Ag2Cs2HfS4 in C222, same cell size and shape as Cs2Na2HfS4 by HSE06 -> average nearest-neighbor distance 2.784 angstrom, mean distance between the silver site and the 4 closest atoms 2.732 angstrom
MgPbSSe in P2/m, same cell size and shape as PbCdSSe by r2SCAN -> average nearest-neighbor distance 2.901 angstrom, mean distance between the magnesium site and the 6 closest atoms 2.921 angstrom